Simulation summary

According to harmonic transition-state theory on r²SCAN+rVV10//rev-vdW-DF2, AlH(CH<sub>3</sub>)<sub>2</sub>* → AlH(CH<sub>3</sub>)* + CH<sub>3</sub>* over NiAl(110) terminated by Al and Ni, cyclopentadienyl precoverage 3.7 nm⁻² (1.64 nm² cell) (remark: the same calculation in rev-vdW-DF2 missed its lab check on clean surfaces' barriers; the layer rearranges into a higher form than its reference, and a lower one may exist; the barrier may be far too high, as the path may not begin at the reactant's lowest pose) has a log10 of the forward rate constant in s⁻¹ at 200 °C of 8.2, a log10 of the forward rate constant in s⁻¹ at 300 °C of 8.9 and a log10 of the forward rate constant in s⁻¹ at 400 °C of 9.4.
According to harmonic transition-state theory on r²SCAN+rVV10//rev-vdW-DF2, the reaction Ir(C2H4)2(Cp)* → Ir(cyclo[CCHCHCHCH])(C2H4)2* + H* on Ir(100) (remark: the same calculation in rev-vdW-DF2 missed its lab check on barriers) has a log10 of the forward rate constant in s⁻¹ at 200 °C of 8.5, a log10 of the forward rate constant in s⁻¹ at 300 °C of 9.2, a log10 of the forward rate constant in s⁻¹ at 400 °C of 9.7 and a log10 of the reactive sticking probability at 300 °C of 0.0.
At the harmonic transition-state theory on RPBE//rev-vdW-DF2 level, the reaction SiHF* → SiF* + H* on Ni/Si-terminated NiSi(010) (axes b < a < c) shows a log10 of the forward rate constant in s⁻¹ at 200 °C of 10.3, a log10 of the forward rate constant in s⁻¹ at 300 °C of 10.8, a log10 of the forward rate constant in s⁻¹ at 400 °C of 11.3 and a log10 of the reverse reaction rate per site in s⁻¹ at unit coverages and 300 °C of 7.8.
According to harmonic transition-state theory on optB88-vdW//rev-vdW-DF2, the reaction Ru(C6H6)(chd)* → Ru(C6H6)* + chd* on Ru(10-15) precovered with 5.9 CO per nm² (1.69 nm² cell, chd: 1,3-cyclohexadiene) (remark: the same calculation in rev-vdW-DF2 missed its lab check on clean surfaces' barriers; an adsorbate's ring lies on the surface, and has nearly left its metal; the barrier may be too high, as the path starts above the reactants' lowest state; DFT didn't follow the whole path; may be too fast, as any rise to the separated fragments isn't counted) has a log10 of the forward rate constant in s⁻¹ at 200 °C of -7.2, a log10 of the forward rate constant in s⁻¹ at 300 °C of -3.6 and a log10 of the forward rate constant in s⁻¹ at 400 °C of -1.1.
At the harmonic transition-state theory on RPBE//rev-vdW-DF2 level, the reaction Rh(MeCp)(chd)* → Rh(MeCp)* + chd* on Rh(111) precovered with 10.2 H per nm² (1.57 nm² cell, chd: 1,3-cyclohexadiene) (remark: the saddle is mainly another motion than the bond's breaking; may be too fast, as any rise to the separated fragments isn't counted; the reactant is unbound in this method, so this means little) shows a log10 of the forward rate constant in s⁻¹ at 200 °C of -3.0, a log10 of the forward rate constant in s⁻¹ at 300 °C of -0.3 and a log10 of the forward rate constant in s⁻¹ at 400 °C of 1.6.
At the harmonic transition-state theory on rev-vdW-DF2 level, the decomposition of surface-bound CH<sub>3</sub>CH(CH<sub>3</sub>)OH to surface-bound CH<sub>3</sub>C(CH<sub>3</sub>)OH and H on Mo(110) with 10.7 coadsorbed O atoms per nm² (1.12 nm² cell) (remark: this method missed its lab check on clean surfaces' barriers; the layer has a lower arrangement that the search missed; may be too fast, as any rise to the separated fragments isn't counted) shows a log10 of the forward rate constant in s⁻¹ at 200 °C of -0.8, a log10 of the forward rate constant in s⁻¹ at 300 °C of 1.5 and a log10 of the forward rate constant in s⁻¹ at 400 °C of 3.1.
According to harmonic transition-state theory on optB88-vdW//rev-vdW-DF2, the Al(N(CH<sub>3</sub>)<sub>2</sub>)3* → Al(N(CH<sub>3</sub>)<sub>2</sub>)2* + N(CH<sub>3</sub>)<sub>2</sub>* step on RuAl(100), Al-terminated, with a preadsorbed F layer of 11.2 atoms nm⁻² (1.61 nm² cell) (remark: the same calculation in rev-vdW-DF2 missed its lab check on clean surfaces' barriers; the layer rearranges into a higher form than its reference, and a lower one may exist; the barrier may be too high, as the path starts above the reactants' lowest state; the search may have missed a lower arrangement of the layer; may be too fast, as any rise to the separated fragments isn't counted) has a log10 of the forward rate constant in s⁻¹ at 200 °C of 3.1, a log10 of the forward rate constant in s⁻¹ at 300 °C of 5.2 and a log10 of the forward rate constant in s⁻¹ at 400 °C of 6.8.
At the harmonic transition-state theory on rev-vdW-DF2 level, scission of surface-bound CH<sub>2</sub>NH into surface-bound CH<sub>2</sub> and NH on the Co/Si termination of CoSi<sub>2</sub>(110) (remark: this method missed its lab check on barriers) shows a log10 of the forward rate constant in s⁻¹ at 200 °C of 4.3, a log10 of the forward rate constant in s⁻¹ at 300 °C of 5.8, a log10 of the forward rate constant in s⁻¹ at 400 °C of 6.9, a log10 of the reverse reaction rate per site in s⁻¹ at unit coverages and 300 °C of -1.3 and a log10 of the reactive sticking probability at 300 °C of 0.0.
At the harmonic transition-state theory on rev-vdW-DF2 level, the formation of SiH<sub>2</sub>N(CH<sub>3</sub>)<sub>2</sub>* and H* from SiH<sub>3</sub>N(CH<sub>3</sub>)<sub>2</sub>* on the Co/Si-terminated CoSi(100) slab with CO preadsorbed at a surface density of 3.4 nm⁻² (1.17 nm² cell) (remark: this method missed its lab check on clean surfaces' barriers; an adsorbed state may be short-lived; it may split as it lands; may be too fast, as any rise to the separated fragments isn't counted) shows a log10 of the forward rate constant in s⁻¹ at 200 °C of 12.4, a log10 of the forward rate constant in s⁻¹ at 300 °C of 12.6 and a log10 of the forward rate constant in s⁻¹ at 400 °C of 12.8.
At the harmonic transition-state theory on optB88-vdW//rev-vdW-DF2 level, the reaction SiHOCH(CH3)2* → SiOCH(CH3)2* + H* on Si/Ti-terminated C54-TiSi2(131) (axes a < b < c) (remark: the same calculation in rev-vdW-DF2 missed its lab check on barriers) shows a log10 of the forward rate constant in s⁻¹ at 200 °C of 7.7, a log10 of the forward rate constant in s⁻¹ at 300 °C of 8.7, a log10 of the forward rate constant in s⁻¹ at 400 °C of 9.3 and a log10 of the reverse reaction rate per site in s⁻¹ at unit coverages and 300 °C of 8.6.
At the harmonic transition-state theory on optB88-vdW//rev-vdW-DF2 level, SiH<sub>2</sub>I<sub>2</sub>* → SiH<sub>2</sub>I* + I* on the Ni-terminated (100) surface of δ-Ni<sub>2</sub>Si (b < a < c setting) with 5.7 CO/nm² preadsorbed (1.05 nm² cell) (remark: the same calculation in rev-vdW-DF2 missed its lab check on clean surfaces' barriers; the layer rearranges into a higher form than its reference, and a lower one may exist; it may split as it lands) shows a log10 of the forward rate constant in s⁻¹ at 200 °C of 7.6, a log10 of the forward rate constant in s⁻¹ at 300 °C of 8.6 and a log10 of the forward rate constant in s⁻¹ at 400 °C of 9.2.
At the harmonic transition-state theory on RPBE//rev-vdW-DF2 level, the reaction Al(N(CH3)2)Cl2* → Al(N(CH3)2)Cl* + Cl* on Al/Cu-terminated η2-CuAl(001) (axes b < c < a) shows a log10 of the forward rate constant in s⁻¹ at 200 °C of 7.8, a log10 of the forward rate constant in s⁻¹ at 300 °C of 8.7, a log10 of the forward rate constant in s⁻¹ at 400 °C of 9.3, a log10 of the reverse reaction rate per site in s⁻¹ at unit coverages and 300 °C of 8.0 and a log10 of the reactive sticking probability at 300 °C of 0.0.